Computed values

RuRh2Ga3 (P4/mmm), (101) surface, 8.5 Å film / HSE06 / density of states N(E) averaged over approximately EF ± 0.2 eV: 0.329 states/eV per atom
TiVO4(100) surface (Pmma, No. 51), film 7.6 angstroms in thickness / HSE06 (remark: doubtful: the run may have ended in a false, metastable or unconverged electronic or spin state) / density of states N(E) averaged over approximately EF ± 0.2 eV: 0.078 states/eV per atom / highest spin magnetic moment among all atomic sites: 1.207 μ_B
Hf2Ni2Zn3(001) surface (C2/m, No. 12), film 11.6 angstroms in thickness / PBEsol / density of states N(E) averaged over approximately EF ± 0.2 eV: 0.603 states/eV per atom
Ca2AlSi, (010)-cut slab, about 11 Å thick, orientation given in the ordered crystal's axes, with lithium in place of the outermost calcium / LDA / density of states N(E) averaged over approximately EF ± 0.2 eV: 0.532 states/eV per atom
V3Rh2Pt (P4/mmm, No. 123) / OFR2 / density of states N(E) averaged over approximately EF ± 0.2 eV: 1.010 states/eV per atom
CaSn2, (10-10)-cut slab, approximately 12 Å thick, with Ge on the outermost Sn sites / PBEsol+D3(BJ) / density of states N(E) averaged over approximately EF ± 0.2 eV: 0.570 states/eV per atom
Ti2TaFe(110) surface (P4/mmm, No. 123), film 12.6 angstroms in thickness / optB86b-vdW / density of states N(E) averaged over approximately EF ± 0.2 eV: 0.850 states/eV per atom
Fe2Hf3Si4(010) surface (C2/m, No. 12), film 7.8 angstroms in thickness / r2SCAN / density of states N(E) averaged over approximately EF ± 0.2 eV: 0.493 states/eV per atom / electron spin polarization in an energy window around EF: -11.88 % / highest spin magnetic moment among all atomic sites: 2.542 μ_B
ZrNb2CN2 (P-3m1) / HSE06 / density of states N(E) averaged over approximately EF ± 0.2 eV: 0.320 states/eV per atom
Y2IrNi(010) surface (Amm2, No. 38), film 5.8 angstroms in thickness / r2SCAN+rVV10 / density of states N(E) averaged over approximately EF ± 0.2 eV: 0.864 states/eV per atom
MoPtNi2(100) surface (I4/mmm, No. 139), film 3.7 angstroms in thickness / r2SCAN / density of states N(E) averaged over approximately EF ± 0.2 eV: 1.409 states/eV per atom
Ca2PtAu(010) surface (Amm2, No. 38), film 7.8 angstroms in thickness / rev-vdW-DF2 / density of states N(E) averaged over approximately EF ± 0.2 eV: 0.421 states/eV per atom